{"formula": "NaAlS2O8", "sg": "P1, triclinic", "case": "non-spin-polarized", "xc": "r²SCAN", "energy of formation [eV per atom]": -1.99}
{"formula": "PbCsCl2F", "sg": "Amm2, orthorhombic", "xc": "r²SCAN+rVV10", "static permittivity": 13.8}
{"formula": "ZnZr2C", "sg": "P63/mmc, hexagonal", "xc": "GGA-PBEsol", "density [g/cm³]": 6.51, "states at Fermi level [per eV per atom]": 0.85}
{"formula": "LiTlCdO3", "sg": "Imm2", "xc": "r²SCAN", "volume [Å³ per atom]": 12.4}
{"formula": "MoWSe4", "sg": "P-6m2, hexagonal", "xc": "r²SCAN+D4", "holes' least distance to the next band, among the states near their edge [eV]": 0.19, "hole mass in the lightest direction [mₑ]": 0.76, "hole mass in the heaviest direction [mₑ]": 1.70, "holes' distance to the next band at their edge [eV]": 0.73, "mean mass of the heavier carrier [mₑ]": 0.93}
{"formula": "Th3Sb", "sg": "I-4", "xc": "r²SCAN", "net moment [μB per atom]": 0.00}
{"formula": "Au2LiPS4", "sg": "I222, orthorhombic", "xc": "r²SCAN+D4", "net moment [μB per atom]": 0.00}
{"formula": "Zr2CTe", "sg": "P63/mmc, hexagonal", "xc": "r²SCAN", "net moment [μB per atom]": 0.00}
{"formula": "θ-CuGa2", "sg": "P4/mmm", "xc": "phonons alone in PBEsol, at 300 K", "mean free path of electrons at 300 K [nm]": 14.1}
{"formula": "IrThC", "sg": "P42/mmc, tetragonal", "xc": "GGA-PBE", "theoretical band gap [eV]": 0.00}
{"formula": "PtSr2N", "sg": "Cmcm, orthorhombic", "xc": "rev-vdW-DF2", "theoretical band gap [eV]": 0.00}
{"formula": "ThBN", "sg": "Cmcm, orthorhombic", "case": "element: B", "xc": "PET-MAD, harmonic, on a structure that the potential relaxed and DFT didn't", "root-mean-square displacement of B along one axis at 298 K by a learned potential [Å]": 0.068}